Simulation summary

Task: estimate the r²SCAN on HSE06 geometries result for Ge on Zr's site next to a vacancy of O in monoclinic ZrO2 (space group P21/c) (charge +1, spin 1/2, on the O site with 3 Zr at a mean 2.09 Å, about C1 symmetry, nucleus: O with 1 Ge at 1.82 Å and 2 Zr at 2.07 to 2.18 Å, 1.82 Å from the atom with the most spin) (remark: this charge is never the stable one).
Answer: ¹⁷O C_Q -3.69 MHz and Voronoi atomic spin population ρ 0.074 electrons

Q: What does r²SCAN on HSE06 geometries give for a niobium-for-hafnium substitution neighboring a strontium-for-hafnium substitution in m-HfO2 (charge -2, spin 1/2, about C1 symmetry, nucleus: O with 1 Nb at 2.04 Å and 2 Hf at 2.06 to 2.12 Å, 2.04 Å from the atom with the most spin) (remark: the sign means little, as η is near 1)?
A: The ¹⁷O C_Q is 1.61 MHz.